Q: What does r2SCAN, against HSE06's band edges give for a vanadium-on-Ge substitution in ordered Ge0.5Si0.5O2 [P3_121, trigonal]?
A: The EC − ED is 3.09 eV, the acceptor level above the VBM is 5.08 eV and the deepest defect transition level, from the nearer of the VBM and CBM is 3.09 eV.

Task: estimate the r²SCAN result for the (0001) surface of TaCo [R-3m].
Answer: adsorption energy of intact H2O (r²SCAN) -1.04 eV